Calculated properties

tetragonal MgAg6Sn (space group P4/mmm, #123); r2SCAN, from the optical spectrum; plasma energy of the free electrons 7.23 eV
cubic RhGa2 (space group Fm-3m, #225); r2SCAN, with independent particles; film's extinction coefficient k at 193 nm 1.63; film's refractive index n at 193 nm 1.77
monoclinic Sr2LaSbO6 (space group P21/c, #14), temperature: 300; Boltzmann equation in the hybrid HSE06; mean lattice thermal conductivity at 300 K by the Boltzmann equation in HSE06 2.19 W/(m K); lattice thermal conductivity in its worst direction at 300 K by the Boltzmann equation in HSE06 2.03 W/(m K); ratio of the best direction's lattice thermal conductivity to the worst's at 300 K by the Boltzmann equation in HSE06 1.19; mean width of the phonons, as a share of their frequency, at 300 K by the Boltzmann equation in HSE06 3.37 %; share of the lattice thermal conductivity that is tunnelling between modes at 300 K by the Boltzmann equation in HSE06 18.66 %
LiGdS2 (space group R-3m); r2SCAN; magnetic moment 0.00 μB per atom
Cs3Tl(SO4)2 (space group Pmn21); r2SCAN; density 4.76 g/cm³; energy above competing phases 3 meV/atom; cohesive energy 4.19 eV/atom
triclinic Fe5(PO4)4 (space group P-1, #2); r2SCAN+U; formation energy -2.17 eV per atom
triclinic La2MgMoO6 (space group P-1, #2); r2SCAN+U; magnetic moment 0.00 μB per atom
hexagonal Ti5Si3B (space group P63/mcm, #193); r2SCAN; formation energy -0.83 eV per atom